Computed values

Within DFT-PBE, PbSiGe2 (P3m1) is found to have an E_f of 0.22 eV atom⁻¹. Within DFT-PBE, HfSnO4 (No. 123) is found to have an E_f of -2.33 eV atom⁻¹. ordered PbZr0.5Ti0.5O3 (No. 25) was studied in rev-vdW-DF2 (remark: doubtful: it includes the strain energy of another functional's geometry), where its E_f equals -2.62 eV atom⁻¹. CrFe2 (No. 69) was studied in DFT-PBEsol (remark: not the ground state), where its E_f equals 0.05 eV atom⁻¹.